compound	system	functional	remark	Hf 4f7/2 relative binding energy (substrate line set to zero) [eV]
clean m-HfO2(001)	surface Hf atom (bonded to 6 O, and to F of the adsorbate; 1.1 Å below the adsorbate-free surface's top heavy atom) beside reacted WF6 (split into F5OW (with O from the slab, on Hf) and F (on Hf)), adsorption density 0.95 nm⁻²	HSE06 ΔSCF on r2SCAN+rVV10 geometries	its lab check passed, but had no case like this; the surface is metastable, as it has a lower form; other products may be lower; less sure for a transition metal in a compound	-0.14